TaKI$_3$Cl$_3$ (R3m, rhombohedral) / r2SCAN+rVV10 / density of states effective mass for electrons 6.2 mₑ / effective DOS N$_c$ (T = 300 K) 3.9e+20 per cm³ / energy of the next conduction band above the lowest one 0.00 eV / effective mass of a hole (m*$_h$) 1.2 mₑ / hole DOS effective mass 3.1 mₑ / valence-band effective DOS at 300 K 1.4e+20 per cm³
WFr$_3$H$_7$ (Fmm2, orthorhombic) / r2SCAN / density of states effective mass for electrons 0.85 mₑ / effective DOS N$_c$ (T = 300 K) 2e+19 per cm³ / gap to the next-higher conduction band in the same spin channel 0.44 eV / effective mass of a hole (m*$_h$) 12 mₑ / hole DOS effective mass 9.1 mₑ / valence-band effective DOS at 300 K 6.9e+20 per cm³
VNa$_2$RbO$_4$ (I-42m, tetragonal) / r2SCAN / density of states effective mass for electrons 2.4 mₑ / effective DOS N$_c$ (T = 300 K) 9.3e+19 per cm³ / energy of the next conduction band above the lowest one 0.09 eV / effective mass of a hole (m*$_h$) 6.7 mₑ / hole DOS effective mass 14 mₑ / valence-band effective DOS at 300 K 1.3e+21 per cm³
fergusonite gadolinium tantalate (C2/c, monoclinic) / r2SCAN / density of states effective mass for electrons 3.2 mₑ / effective DOS N$_c$ (T = 300 K) 1.5e+20 per cm³ / gap to the next-higher conduction band in the same spin channel 0.04 eV / effective mass of a hole (m*$_h$) 2.3 mₑ / hole DOS effective mass 2.8 mₑ / valence-band effective DOS at 300 K 1.2e+20 per cm³
Na$_3$AgC$_2$O$_6$ (C2/m, monoclinic) / r2SCAN / density of states effective mass for electrons 0.73 mₑ / effective DOS N$_c$ (T = 300 K) 1.6e+19 per cm³ / energy of the next conduction band above the lowest one 2.08 eV / effective mass of a hole (m*$_h$) 1.7 mₑ / hole DOS effective mass 6.3 mₑ / valence-band effective DOS at 300 K 4e+20 per cm³
Sr$_2$CsIO$_6$ (R3, rhombohedral) / r2SCAN / density of states effective mass for electrons 0.65 mₑ / effective DOS N$_c$ (T = 300 K) 1.3e+19 per cm³ / energy of the next conduction band above the lowest one 2.64 eV / effective mass of a hole (m*$_h$) 10 mₑ / hole DOS effective mass 11 mₑ / valence-band effective DOS at 300 K 8.8e+20 per cm³
Nb$_2$PbRb$_2$O$_7$ (Imm2, orthorhombic) / r2SCAN / density of states effective mass for electrons 3.8 mₑ / effective DOS N$_c$ (T = 300 K) 1.9e+20 per cm³ / energy of the next conduction band above the lowest one 0.00 eV / effective mass of a hole (m*$_h$) 1.9 mₑ / hole DOS effective mass 3.3 mₑ / valence-band effective DOS at 300 K 1.5e+20 per cm³
NaCa2GaCl6 (R3) / r2SCAN+rVV10 / density of states effective mass for electrons 1.1 mₑ / effective DOS N$_c$ (T = 300 K) 2.8e+19 per cm³ / energy of the next conduction band above the lowest one 1.08 eV / effective mass of a hole (m*$_h$) 5.3 mₑ / hole DOS effective mass 7.3 mₑ / valence-band effective DOS at 300 K 5e+20 per cm³
AlK$_3$Se$_3$ (P2$_1$/c, monoclinic) / r2SCAN+rVV10 / density of states effective mass for electrons 0.29 mₑ / effective DOS N$_c$ (T = 300 K) 3.9e+18 per cm³ / energy of the next conduction band above the lowest one 0.68 eV / effective mass of a hole (m*$_h$) 3.3 mₑ / hole DOS effective mass 5.1 mₑ / valence-band effective DOS at 300 K 2.9e+20 per cm³
PuAgRb$_2$Cl$_6$ (I4/m, tetragonal) / r2SCAN+rVV10 / density of states effective mass for electrons 7.6 mₑ / effective DOS N$_c$ (T = 300 K) 5.2e+20 per cm³ / gap to the next-higher conduction band in the same spin channel 0.00 eV / separation between E$_c$↑ and E$_c$↓ 1.60 eV / hole DOS effective mass 25 mₑ / valence-band effective DOS at 300 K 3.2e+21 per cm³
BaSr(SeO3)2 (R-3, #148) / r2SCAN / density of states effective mass for electrons 7.8 mₑ / effective DOS N$_c$ (T = 300 K) 5.5e+20 per cm³ / energy of the next conduction band above the lowest one 0.37 eV / effective mass of a hole (m*$_h$) 2.5 mₑ / hole DOS effective mass 3.3 mₑ / valence-band effective DOS at 300 K 1.5e+20 per cm³
BaTiO3 (C2/c) / r2SCAN / density of states effective mass for electrons 16 mₑ / effective DOS N$_c$ (T = 300 K) 1.6e+21 per cm³ / energy of the next conduction band above the lowest one 0.00 eV / effective mass of a hole (m*$_h$) 2.3 mₑ / hole DOS effective mass 3.2 mₑ / valence-band effective DOS at 300 K 1.4e+20 per cm³
NbOICl$_2$ (C2, monoclinic) / r2SCAN+rVV10 / density of states effective mass for electrons 7.8 mₑ / effective DOS N$_c$ (T = 300 K) 5.4e+20 per cm³ / energy of the next conduction band above the lowest one 0.04 eV / effective mass of a hole (m*$_h$) 3.0 mₑ / hole DOS effective mass 3.6 mₑ / valence-band effective DOS at 300 K 1.7e+20 per cm³
C$_{12}$H$_{14}$N$_2$ (P2$_1$, monoclinic) / r2SCAN+rVV10 / density of states effective mass for electrons 3.2 mₑ / effective DOS N$_c$ (T = 300 K) 1.4e+20 per cm³ / energy of the next conduction band above the lowest one 0.11 eV / effective mass of a hole (m*$_h$) 4.4 mₑ / hole DOS effective mass 6.0 mₑ / valence-band effective DOS at 300 K 3.7e+20 per cm³
Pb$_2$KCsAs$_2$ (P3m1, trigonal) / r2SCAN+rVV10 / density of states effective mass for electrons 0.34 mₑ / effective DOS N$_c$ (T = 300 K) 4.9e+18 per cm³ / energy of the next conduction band above the lowest one 0.21 eV / effective mass of a hole (m*$_h$) 0.45 mₑ / hole DOS effective mass 1.4 mₑ / valence-band effective DOS at 300 K 4.4e+19 per cm³
C$_4$H$_2$O$_3$ (P2$_1$2$_1$2$_1$, orthorhombic) / r2SCAN+rVV10 / density of states effective mass for electrons 8.0 mₑ / effective DOS N$_c$ (T = 300 K) 5.7e+20 per cm³ / energy of the next conduction band above the lowest one 0.00 eV / effective mass of a hole (m*$_h$) 4.3 mₑ / hole DOS effective mass 8.8 mₑ / valence-band effective DOS at 300 K 6.6e+20 per cm³
Sr2ThH8 (Immm) / r2SCAN / density of states effective mass for electrons 2.2 mₑ / effective DOS N$_c$ (T = 300 K) 8.2e+19 per cm³ / energy of the next conduction band above the lowest one 1.47 eV / effective mass of a hole (m*$_h$) 0.66 mₑ / hole DOS effective mass 1.3 mₑ / valence-band effective DOS at 300 K 3.9e+19 per cm³
Na2UZrN4 (P2/m) / r2SCAN / density of states effective mass for electrons 2.5 mₑ / effective DOS N$_c$ (T = 300 K) 9.8e+19 per cm³ / energy of the next conduction band above the lowest one 0.45 eV / effective mass of a hole (m*$_h$) 1.1 mₑ / hole DOS effective mass 1.3 mₑ / valence-band effective DOS at 300 K 3.8e+19 per cm³
Mg$_2$Sr$_2$GeSi (P-6m2, hexagonal) / r2SCAN / density of states effective mass for electrons 0.80 mₑ / effective DOS N$_c$ (T = 300 K) 1.8e+19 per cm³ / energy of the next conduction band above the lowest one 0.45 eV / effective mass of a hole (m*$_h$) 0.20 mₑ / hole DOS effective mass 0.50 mₑ / valence-band effective DOS at 300 K 8.9e+18 per cm³
C$_{15}$H$_{12}$Cl$_2$N$_2$O$_2$ (P-1, triclinic) / r2SCAN+rVV10 / density of states effective mass for electrons 13 mₑ / effective DOS N$_c$ (T = 300 K) 1.2e+21 per cm³ / energy of the next conduction band above the lowest one 0.01 eV / effective mass of a hole (m*$_h$) 16 mₑ / hole DOS effective mass 9.0 mₑ / valence-band effective DOS at 300 K 6.8e+20 per cm³
C$_4$H$_{12}$N$_2$NiO$_6$S$_2$ (P2$_1$/c, monoclinic) / r2SCAN+rVV10 / density of states effective mass for electrons 13 mₑ / effective DOS N$_c$ (T = 300 K) 1.1e+21 per cm³ / gap to the next-higher conduction band in the same spin channel 0.00 eV / separation between E$_c$↑ and E$_c$↓ 2.43 eV / effective mass of a hole (m*$_h$) 7.0 mₑ / hole DOS effective mass 3.9 mₑ
MnCa$_5$P$_4$ (Cm, monoclinic) / r2SCAN / density of states effective mass for electrons 2.6 mₑ / effective DOS N$_c$ (T = 300 K) 1e+20 per cm³ / gap to the next-higher conduction band in the same spin channel 0.11 eV / effective mass of a hole (m*$_h$) 1.4 mₑ / hole DOS effective mass 2.7 mₑ / valence-band effective DOS at 300 K 1.1e+20 per cm³
InSr$_2$SbO$_6$ (C2/m, monoclinic) / r2SCAN / density of states effective mass for electrons 0.35 mₑ / effective DOS N$_c$ (T = 300 K) 5.1e+18 per cm³ / energy of the next conduction band above the lowest one 3.77 eV / effective mass of a hole (m*$_h$) 2.0 mₑ / hole DOS effective mass 4.5 mₑ / valence-band effective DOS at 300 K 2.4e+20 per cm³
rubidium tetrafluoroberyllate (Rb$_2$BeF$_4$) (Pnma, orthorhombic) / r2SCAN / density of states effective mass for electrons 0.51 mₑ / effective DOS N$_c$ (T = 300 K) 9.1e+18 per cm³ / energy of the next conduction band above the lowest one 1.45 eV / effective mass of a hole (m*$_h$) 22 mₑ / hole DOS effective mass 18 mₑ / valence-band effective DOS at 300 K 2e+21 per cm³
Co2Nb2O7 (C2/m) / r2SCAN+U / density of states effective mass for electrons 3.8 mₑ / effective DOS N$_c$ (T = 300 K) 1.8e+20 per cm³ / gap to the next-higher conduction band in the same spin channel 0.06 eV / effective mass of a hole (m*$_h$) 6.8 mₑ / hole DOS effective mass 7.4 mₑ / valence-band effective DOS at 300 K 5.1e+20 per cm³
TcSc$_3$Li$_3$O$_8$ (R-3m, rhombohedral) / r2SCAN / density of states effective mass for electrons 3.7 mₑ / effective DOS N$_c$ (T = 300 K) 1.8e+20 per cm³ / gap to the next-higher conduction band in the same spin channel 0.10 eV / effective mass of a hole (m*$_h$) 3.2 mₑ / hole DOS effective mass 4.5 mₑ / valence-band effective DOS at 300 K 2.4e+20 per cm³
PtCs$_2$Se$_2$ (Immm, orthorhombic) / r2SCAN+rVV10 / density of states effective mass for electrons 3.2 mₑ / effective DOS N$_c$ (T = 300 K) 1.4e+20 per cm³ / energy of the next conduction band above the lowest one 1.42 eV / effective mass of a hole (m*$_h$) 1.1 mₑ / hole DOS effective mass 1.1 mₑ / valence-band effective DOS at 300 K 2.8e+19 per cm³
Ni(BrO$_4$)$_2$·6H$_2$O (P-3, trigonal) / r2SCAN+rVV10 / density of states effective mass for electrons 0.72 mₑ / effective DOS N$_c$ (T = 300 K) 1.5e+19 per cm³ / gap to the next-higher conduction band in the same spin channel 0.79 eV / separation between E$_c$↑ and E$_c$↓ 0.01 eV / hole DOS effective mass 29 mₑ / valence-band effective DOS at 300 K 4e+21 per cm³
Cs3Rb2NaAs2 (P3m1) / r2SCAN+rVV10 / density of states effective mass for electrons 0.17 mₑ / effective DOS N$_c$ (T = 300 K) 1.8e+18 per cm³ / energy of the next conduction band above the lowest one 1.89 eV / effective mass of a hole (m*$_h$) 3.3 mₑ / hole DOS effective mass 5.8 mₑ / valence-band effective DOS at 300 K 3.5e+20 per cm³
Sn$_5$Fe$_3$Mn$_2$Cu$_{10}$S$_{20}$ (I222, orthorhombic) / r2SCAN / density of states effective mass for electrons 2.3 mₑ / effective DOS N$_c$ (T = 300 K) 8.7e+19 per cm³ / gap to the next-higher conduction band in the same spin channel 0.00 eV / effective mass of a hole (m*$_h$) 5.2 mₑ / hole DOS effective mass 5.0 mₑ / valence-band effective DOS at 300 K 2.8e+20 per cm³
Zn2Co3O8 (P-1) / r2SCAN+U / density of states effective mass for electrons 13 mₑ / effective DOS N$_c$ (T = 300 K) 1.2e+21 per cm³ / gap to the next-higher conduction band in the same spin channel 0.11 eV / effective mass of a hole (m*$_h$) 3.1 mₑ / hole DOS effective mass 5.1 mₑ / valence-band effective DOS at 300 K 2.9e+20 per cm³
Re$_2$TlCsO$_8$ (P-3m1, trigonal) / r2SCAN+rVV10 / density of states effective mass for electrons 4.7 mₑ / effective DOS N$_c$ (T = 300 K) 2.5e+20 per cm³ / energy of the next conduction band above the lowest one 0.04 eV / effective mass of a hole (m*$_h$) 3.6 mₑ / hole DOS effective mass 6.4 mₑ / valence-band effective DOS at 300 K 4.1e+20 per cm³